DFT results

baddeleyite-type HfO2, substitutional F impurity at the O site (F(O)), threefold O site, charge +1 | DFT (PBEsol) | dNN(F–O): 2.47 angstrom | bond-stretching force constant k between F and its nearest O neighbor: 3.7 eV/Å² | interatomic distance r_F–O (2nd nearest O): 2.53 angstrom | F–O stretching force constant for the 2nd nearest O atom: 3.4 eV/Å²